According to r²SCAN with spin–orbit coupling + Boltzmann transport with a constant mean free path, Bi4I (space group C2/m) (r2SCAN-relaxed structure, b < c < a) (remark: not checked against measurements; without dispersion, so weakly bound layers or chains may lie too far apart) has a transverse orbital magnetoresistance Δρ/ρ at Bλ = 100 T nm (averaged over three axes) of 3.9 %, a transverse orbital magnetoresistance Δρ/ρ at Bλ = 1000 T nm (averaged over three axes) of 110 %, a three-axis-averaged longitudinal orbital magnetoresistance at Bλ = 100 T·nm of 2.3 % and a three-axis-averaged longitudinal orbital magnetoresistance at Bλ = 1000 T·nm of 51 %. According to rev-vdW-DF2, a single Ir adatom on α-cristobalite SiO2(101) with 4.9 Si-H per nm² (including any reaction with the surface) (remark: the same calculation in r2SCAN+rVV10 missed its lab check; may include a change of the surface itself; it reacts with the surface, and a lower structure may well be missing) has an adsorption energy relative to the isolated gas-phase atom (positive = exothermic) of 3.56 eV.